Simulation summary

1. Y₂RhSi₃ in P6₃/mmc, crystal structure from r2SCAN: r2SCAN + spin-orbit coupling + Boltzmann transport with a constant mean free path (remark: the same calculation in r2SCAN missed its lab check) ordinary Hall effect (OHE) coefficient in a weak a-axis magnetic field at 295 K (negative for electrons) 1.21 ×10⁻¹⁰ m³/C, low-field ordinary R_H (295 K, H ∥ c) 20.9 ×10⁻¹⁰ m³/C, ordinary Hall coefficient R_0 in the weak-field limit at 295 K, averaged over directions (negative for electron-like carriers) 7.78 ×10⁻¹⁰ m³/C
2. (0001)-oriented GaN with a surface that is 2×2 reconstructed with N adatoms and otherwise covered by adsorbed hydrogen, reaction C2H5* + H* → C2H6(g) (recombinative desorption) at an adatom and the nearest rest atom (N-C2H5 and Ga-H), 1.05 nm² supercell: rev-vdW-DF2//r2SCAN+rVV10 (remark: not checked against measurements; the reference surface relaxed to a lower form) overall reaction energy, products separated 2.07 eV, ΔE_rxn (adsorbed products, before desorption) 1.72 eV, product desorption energy 0.35 eV
3. RuH2(PF3)2 adsorbed on Al-terminated RuAl(100): RPBE//rev-vdW-DF2 (remark: the same calculation in rev-vdW-DF2 missed its lab check; some starts fell apart, so it may be short-lived) formation energy relative to Ru(s), HF(g), PH₃(g) and H₂(g) -5.26 eV
4. fluorinated α-Al2O3(0001), with 15.3 F per nm², reaction Al* + F* + H(Me2amd)(g) → Al(Me2amd)* + HF(g) (Me2amd = N,N'-dimethylacetamidinate) at a top Al atom (originally bonded to 3 O and 3 F), 1.37 nm² cell: r2SCAN+rVV10 (remark: not checked against measurements) energy change on ligand uptake 2.25 eV
5. amorphous InGaZnO4 (cooled at 270 K/ps), O atom (neighbours Ga at 1.77 Å (which has 4 O), Ga at 1.79 Å (4 O); 2.89 Å from the defect) at an O vacancy holding one H (charge -1; as H on metal; the missing O was bonded to 2 In and 2 Ga; nearest metals Ga at 1.8 Å, Ga at 2.3 Å, In at 2.5 Å, Zn at 3.4 Å and In at 3.5 Å): r2SCAN (remark: such values missed their lab check; a learned potential made the glass; the structure isn't a minimum in HSE06; it may ionize in a larger cell; metals trap two of the electrons, and in HSE06 such forms are almost never as stable as charge +1; includes a lasting rearrangement of the glass) electric quadrupole coupling constant C_Q of the O-17 nucleus -5.92 MHz, quadrupolar asymmetry parameter η_Q 0.32
6. a-Si₃N₄ slab terminated by NH₂ (4.3 nm⁻²) and NH (4.3 nm⁻²), reaction N-H* + HfCl4 → N-HfCl3* + HCl at a full inhibitor layer of 1,2,4-triazole (bound by triazole + NH2* → C2H2N3* + NH3; 3.4 per nm²), surface cell area 1.16 nm²: r2SCAN+rVV10 (remark: not checked against measurements; its edge-sharing tetrahedra may be unusually reactive; one patch of a glass that a learned potential made; the slab has a lower form) apparent barrier (transition state vs. separated reactants) 0.42 eV, activation barrier from the adsorbed state 2.05 eV, transition-state destabilization by the inhibitor (positive if raised), inhibited minus uninhibited surface at their respective best sites 1.71 eV, reaction energy from the separated reactants to the adsorbed products -0.10 eV, ΔE_r for non-interacting reactants going to non-interacting products 0.26 eV
7. amorphous phase of In-Ga-Zn-O with 2:1:2 cation stoichiometry, O atom (bonded to 2 In and 1 Zn at 1.90 to 2.22 Å), quenched sample no. 4, free of defects: HSE06 on r2SCAN geometries (remark: such values missed their lab check; a learned potential made the glass; the sign means little, as η is near 1) electric quadrupole coupling constant C_Q of the O-17 nucleus -5.81 MHz
8. Si, substitutional Au atom complexed with a substitutional B atom, charge 0, spin 1, about C1 symmetry, nucleus: Au with 1 B at 2.27 Å and 3 Si at 2.47 to 2.49 Å, part of the defect, 2.27 Å from the atom with the most spin: PBEsol on HSE06 geometries (remark: transition-metal guests' couplings missed their lab check; the ground state is unsure; the orbital term is left out, and may be large) A_iso(¹⁹⁷Au) 17.9 MHz, axial hyperfine constant b of the ¹⁹⁷Au nucleus (where A∥ = a + 2b) -6.78 MHz
9. vapor-phase HCl addition to CrO₂Cl₂ producing CrO(OH)Cl₃: ωB97X-D3(BJ) r_H–Cl (broken bond, product geometry) 2.42 Å, Mayer bond order of the broken H-Cl bond in the product 0.03, length of the newly formed Cr–Cl bond in the product 2.27 Å, Mayer bond order of the new Cr-Cl bond in the product 0.98, length of the newly formed H–O bond in the product 0.97 Å, Mayer bond order of the new H-O bond in the product 0.91
10. [CeCl(H₂O)₇]2+ in water, dodecahedral, doublet: B3LYP-D4/C-PCM with 12 explicit outer waters mean distance from cerium to the coordinated chlorine atoms 2.996 Å, average Ce–O_w bond distance 2.576 Å, total number of HBs donated to the outer solvating waters 13, number of HOH···solute hydrogen bonds from the outer waters 6
11. gas-phase dissociative electron attachment e⁻ + GaMe2(OMe) → GaMe2 + OCH3⁻: PBE0-D3(BJ)//ωB97X-D3(BJ) (remark: not checked against measurements) thermochemical threshold E_th(0 K) 2.48 eV
12. Al substituting for Si at the tetragonal WSi₂(110)/Ti-terminated TiN(111) coincidence interface, substituting on the most open Si site, one solute atom per 0.71 nm², matched at 4:9 surface cells, rotated by 0.2°, TiN strained by 1.2% and 0.4%: r2SCAN (remark: not checked against measurements; an idealized interface, with no sites tried inside the TiN) segregation energy relative to a substitutional site in bulk WSi₂ (negative = favorable segregation) 0.07 eV
13. Σ83 (119)[1-10] symmetric tilt grain boundary in rock-salt HfN: r2SCAN (remark: not checked against measurements; may depend on the cell's size) GB energy 1.74 J/m², interface excess volume per area 0.87 Å
14. 10-cation-layer unsupported (001) slab of anatase TiO₂ (space group I41/amd), uncovered surfaces: r2SCAN+rVV10 (remark: not checked against measurements) γ_surf (mean of both faces) 1.4 J/m², abs(E_vac(top face) − E_vac(bottom face)) 0.01 eV
15. C in Fd-3m, interstitial Au: DD-RSH-CAM (remark: a lower state may be missing; not converged with the cell's size; spin-orbit coupling matters here, and is left out; less sure for a partly filled d or f shell; the guest may have taken a host atom's site; this method missed its lab check) ε(+2/+1) − E_v 0.58 eV, E_c − ε(+2/+1) 4.98 eV
16. amorphous SiO₂ with 4.1 OH per 100 Å² of surface, reaction O-H* + MoF6 → O-MoF5* + HF at a full inhibitor layer of trimethoxy(propyl)silane (bound by Si(nPr)(OMe)3 + H* → SiC5H13O2* + CH4O; 2.8 per nm²), less one molecule per cell,, in-plane cell area 1.45 nm², pressure of the gas 10 Pa: transition-state theory on r2SCAN+rVV10 (remark: not checked against measurements; one patch of a glass that a learned potential made; the slab has a lower form; with estimated vibrations) log10 of the net rate per site in s⁻¹ at 250 °C, ignoring competing reactions -3.9, log10 of the net rate per site in s⁻¹ at 400 °C, ignoring competing reactions -3.1, log10 of the net rate per site in s⁻¹ at 550 °C, ignoring competing reactions -2.6